DFT results

Crystal & Symmetry & System & Functional & Remark & Result \\
\hline
Fe4Pt4Ni(100) surface & I4/mmm & film thickness 16.1 Å & DFT-PBEsol & - & work function 4.94 eV \\
Sc4Pd2Al & R-3m & neutral Pd vacancy, 28-atom cell, from the pure elements & WC & doubtful: it includes the strain energy of another functional's geometry & formation energy 2.87 eV \\
full-Heusler Co2FeSi & - & point defect Li_Si, 1 out of 8 & DFT-r2SCAN & - & lattice constant a 5.584 Å; mean distance from the doped site to its 8 nearest neighbours 2.453 Å; change in volume per atom -0.811 % \\
Ti2SiAs3 & P-4m2 & - & DFT-r2SCAN & - & density of states within about 0.4 eV of the Fermi level 0.314 states/eV per atom \\
Mg3CdZn2Te6 & P1 & S substituting for Te (site 5 of 6), 1 in 24 & r2SCAN+D4 & doubtful: it includes the strain energy of another functional's geometry & substitution energy -0.99 eV \\
L12 NbRu3 & Pm-3m & (311) surface, 7.0 Å film & r2SCAN+D3(BJ) & - & work function 4.26 eV \\
MnNi2(001) surface & I41/amd & film thickness 5.4 Å & DFT (LDA) & doubtful: it includes the strain energy of another functional's geometry & surface energy 2.71 J/m² \\
Y7Pd2Se2 & Imm2 & neutral Pd vacancy, 33-atom cell & DFT-PBEsol & - & density of states within about 0.4 eV of the Fermi level 0.983 states/eV per atom \\
In3P2As & Pmn21 & (100) surface, 6.3 Å film & DFT-r2SCAN & - & ionization potential 5.33 eV \\
Ag3Cu & R-3m & (11-20) surface, 7.0 Å film & DFT-r2SCAN & - & density of states within about 0.2 eV of the Fermi level 0.260 states/eV per atom \\
ordered In0.2Al0.8As0.8Sb0.2(11-20) surface & R3m & film thickness 8.3 Å & SG4 & - & ionization potential 5.01 eV \\
ordered In0.75Al0.25Sb & C2 & neutral point defect Al_Sb (next to 2 Al and 2 In), 48-atom host supercell, chemical potentials taken from the elemental phases & PET-OMat-S (machine-learned potential) & - & formation energy 1.66 eV \\
ZrGeO4 & I41/amd & (110) surface, 7.1 Å film & DFT-r2SCAN & - & electron affinity 3.93 eV \\
Ba2As(100) surface & I4/mmm & film thickness 12.3 Å & v2-sregTM & - & work function 2.38 eV \\
ordered Ba0.5Ca0.5PtGa(11-20) surface & P-3m1 & film thickness 6.6 Å & DFT-HSE06 & doubtful: it includes the strain energy of another functional's geometry & surface energy 0.86 J/m² \\
In4SiCS2 & I-42m & - & PBE0+SOC & - & calculated band gap 1.85 eV \\